ωB97M-V//r2SCAN+rVV10 with a CCSD(T) cluster correction predicts that the reaction SiHCl(g) + H* → SiH2Cl* (insertion in a surface bond) at a surface Si atom on hydrogen-terminated Si(001)-2×1 surface (2.36 nm² cell) (remark: not checked against measurements) has an activation barrier (from the adsorbed state) of 0.24 eV, a transition-state energy (relative to the separated reactants) of -0.45 eV and a reverse barrier of 1.89 eV.